Q: What does DD-RSH-CAM give for lanthanum substituting for aluminum in monoclinic YAl$_{3}$N$_{4}$ (No. 8) (an ordered alloy, on the 2a site with 4 N neighbours at a mean 1.96 Å) (remark: this charge state isn't settled)?
A: The nearest-neighbour distance d$_{NN}$ of La (neighbour: N), charge +2 is 2.29 angstrom, the magnitude of the La displacement from its lattice site for defect charge +2 is 0.33 angstrom, the nearest-neighbour distance d$_{NN}$ of La (neighbour: N), charge +1 is 2.30 angstrom, the magnitude of the La displacement from its lattice site for defect charge +1 is 0.33 angstrom, the nearest-neighbour distance d$_{NN}$ of La (neighbour: N), charge 0 is 2.32 angstrom and the magnitude of the La displacement from its lattice site for defect charge 0 is 0.04 angstrom.